GGA-PBEsol predicts that In_Al (next to 2 Ni and 6 Ru) in rhombohedral Al7NiRu6 [No. 148] (1/14 substitution) has an average DOS within approximately ±0.4 eV of the Fermi level of 0.705 states/eV per atom.

r²SCAN predicts that tetragonal Hg2PdZr [No. 123] has an average DOS within approximately ±0.4 eV of the Fermi level of 0.830 states/eV per atom.

r²SCAN+rVV10 predicts that Ni_Al in sodalite-type Al6Ca4O13 (1/12 substitution) has a total magnetic moment per cell of 3 μB and a maximum spin magnetic moment on a single atom of 1.974 μB.

HSE predicts that tetragonal CaPdY2(110) surface [No. 123] (film thickness 5.0 Å) has a calculated band-gap energy of 0.0 eV.

TASK gives a nanosheet of monoclinic S8Sn3Ti [No. 10] (2-layer) a conduction band minimum below the vacuum level of 5.7 eV.

r²SCAN predicts that neutral Vac_Ru (12-fold site) in monoclinic Ru2Si [No. 12] (36-site supercell, μ_Si at the Si-rich limit) has a formation enthalpy of 1.9 eV.

OFR2 gives Ge_Al in tetragonal Al2Co3Nb [No. 123] (1/8 substitution) an average DOS within approximately ±0.4 eV of the Fermi level of 0.537 states/eV per atom.

SevenNet-0+D3(BJ) (machine-learned potential) predicts that orthorhombic F18PbSr2Zr3 [No. 71] has a cell volume per atom of 22 A^3/atom.

r²SCAN+D3(BJ) predicts that neutral Vac_Pt (next to 2 Ag and 8 Pt) in tetragonal AgPt8 [No. 139] (27-site supercell, μ_Pt at the Pt-rich limit) (remark: doubtful: it includes the strain energy of another functional's geometry) has a formation enthalpy of 1.2 eV.

r²SCAN+D3(BJ) gives tetragonal LaOPZn [No. 129] a calculated minimum direct energy gap of 0.960 eV. In experiments on it, the band gap is 1.5 eV (approximate).

HISS gives hexagonal AsBeLi(11-20) surface [No. 186] (film thickness 5.8 Å) a calculated band-gap energy of 1.4 eV.

r²SCAN gives I substituting for Te in KHgTlTe [F-43m] (1 in 8) (remark: doubtful) a ΔE_sub of -0.1 eV.

HSE predicts that tetragonal Fe3Pt(100) surface [No. 139] (film thickness 9.1 Å) (remark: doubtful: the run may have ended in a false, metastable or unconverged electronic or spin state) has a work function of 4.4 eV.

GGA-PBEsol gives Sb_Si in orthorhombic Cu2MgS4Si [No. 31] (1/4 substitution) a calculated widest DOS gap near the Fermi level E_F of 1.185 eV and a calculated gap between the highest occupied and lowest unoccupied levels of 0.000 eV. Measurements on undoped Cu2MgS4Si (orthorhombic, Pmn21) find a band gap of 3.2 eV.

HSE12s predicts that tetragonal AlPdZr2(110) surface [No. 123] (film thickness 4.2 Å) (remark: doubtful: it includes the strain energy of another functional's geometry) has a surface energy σ of 1.6 J/m².

HSE gives Zr_Ir in A15 IrTi3 (1/8 substitution) a ΔE_sub of 3.6 eV.

HSE gives Mo_Ti in monoclinic Au4Pd2Ti [No. 12] (1/4 substitution) a ΔE_sub of 2.7 eV.

r²SCAN gives tetragonal NpS2(001) surface [No. 129] (film thickness 7.5 Å) a work function of 4.9 eV.

r²SCAN+SOC gives neutral Vac_S (site 3 of 3) in trigonal NbS3Se3W2 [No. 156] (36-atom cell, μ_i = μ_i(pure element)) (remark: doubtful: it includes the strain energy of another functional's geometry) a formation enthalpy of 3.6 eV.

GGA-PBEsol gives AgPd3Zn2Si4 [C2] a ΔH_f of -0.3 eV/atom.

rVV10 gives hexagonal Ir3Ru [No. 187] an average DOS within approximately ±0.4 eV of the Fermi level of 1.043 states/eV per atom.

r²SCAN gives tetragonal AgRuTi4(110) surface [No. 123] (film thickness 8.5 Å) an average nearest-neighbour interatomic distance of 2.652 Å, a vertical distance between the film's topmost and bottommost nuclei of 6.327 Å and a shortest nearest-neighbor distance of 2.525 Å.

r²SCAN gives Sb substituting for Cr in WCrMn4 [F-43m] (1 in 4) an average DOS within approximately ±0.4 eV of the Fermi level of 1.285 states/eV per atom.

HSE predicts that orthorhombic LaMgNO(100) surface [No. 29] (film thickness 11.4 Å) has an average nearest-neighbour interatomic distance of 2.083 Å, a vertical distance between the film's topmost and bottommost nuclei of 9.867 Å and a shortest nearest-neighbor distance of 1.895 Å.